{"compound": "Al solute at the Σ11 (113)/[1-10] symmetrical tilt grain boundary of bcc Mo", "system": "one solute atom per 0.99 nm²", "method": "RPBE", "remark": "the same calculation in r2SCAN missed its lab check", "minimum segregation energy over all sites, relative to a substitutional site in bulk Mo (negative if bound) [eV]": -0.38}
{"compound": "Mg at the coincidence boundary between Mo (001) and TiN (001)", "system": "one solute atom per 0.79 nm², matched at 8:9 surface cells, rotated by 45°, TiN strained by -0.7% and -0.7%", "method": "DFT (r2SCAN)", "remark": "not checked against measurements; an idealized interface, with no sites tried inside the TiN", "minimum segregation energy over all sites, relative to a substitutional site in bulk Mo (negative if bound) [eV]": -0.78}
{"compound": "tin at the coincidence-lattice interface of molybdenum (110) with the aluminum-terminated (0001) face of α-phase Al2O3", "system": "substituting on the most open Mo site, one solute atom per 0.77 nm², matched at 11:4 surface cells, rotated by 7.1°, Al2O3 strained by 2.4% and -3.9%", "method": "DFT (r2SCAN)", "remark": "not checked against measurements; an idealized interface, with no sites tried inside the Al2O3; the cell's two interfaces act on each other across the thin layer", "segregation energy ΔE_seg from a bulk Mo substitutional site (negative if bound) [eV]": -1.09}